Compound	Space group	System	Method	Remark	Result
C₂MoW	Amm2	-	PBEsol	-	e-ph coupling constant 0.163; electronic mean free path ℓ at 300 K 23.29 nm
AlMn₂Mo	Fm3̄m	-	r2SCAN	doubtful	ΔEf -0.15 eV per atom
Li₃Se₂TaTe₂	Cmm2	-	DD-r²SCANH	-	calculated minimum direct band gap 4.113 eV
AlAsInP	R3m	-	r2SCAN	-	cell length a 4.096 Å; lattice parameter c 40.13 Å; density 4.233 g cm⁻³; average distance from each atom to its closest neighbor 2.465 Å
FeLaMnSi₂	I4̄m2	-	PBEsol	-	ΔEf -0.60 eV per atom
Co₃Ni	Pm3̄m	P = 6 GPa	r2SCAN	-	magnetic moment 1.55 Bohr magnetons per atom
Cd₄SSe₂Te	P4̄m2	-	PBEsol+U+SOC	-	lowest ω_opt(Γ) (< 0 if imaginary) 31.23 1/cm
As₃B₄In₃P₄	R3m	-	PBEsol	-	calculated band gap Eg 0.00 eV
Ca₂O₇Ta₂	Fd3̄m	-	GAM	-	lowest ω_opt(Γ) (< 0 if imaginary) -88.27 1/cm; average high-frequency dielectric constant 4.843; isotropically averaged refractive index n(λ → ∞) 2.201; birefringence n∥ − n⊥ relative to the optic axis 0.000
BaMgS2O8	R-3	-	PBEsol	-	bulk modulus 55 GPa
AsB₅N₃P	Imm2	+1.5% shear, axes [001] and [100]	r²SCAN+SOC	-	strain energy Es 1.450 meV/atom; shear stress component 3.720 GPa
Pt₅Sn	P1̄	-	r2SCAN	-	volume per atom 16.0 Å³/atom